{"formula": "Zn2ScO2N(10-10) slab", "sg": "#164", "xc": "DD-RSH-CAM, with the vacuum from r2SCAN+rVV10", "DD-RSH-CAM ionization potential [eV]": 4.86, "EA (DD-RSH-CAM) [eV]": 2.30}
{"formula": "lucabindiite (KAs4O6Cl)", "case": "(0001) slab", "xc": "DD-RSH-CAM, with the vacuum from r2SCAN+rVV10", "DD-RSH-CAM ionization potential [eV]": 7.85, "EA (DD-RSH-CAM) [eV]": 2.00}
{"formula": "TlAlO2", "sg": "R32", "case": "(0001) surface", "xc": "DD-RSH-CAM, with the vacuum from r2SCAN", "DD-RSH-CAM ionization potential [eV]": 5.89, "EA (DD-RSH-CAM) [eV]": 1.78}
{"formula": "MgIn2Se4(100) slab", "sg": "#82", "xc": "DD-RSH-CAM, with the vacuum from r2SCAN+rVV10", "DD-RSH-CAM ionization potential [eV]": 7.44, "EA (DD-RSH-CAM) [eV]": 4.63}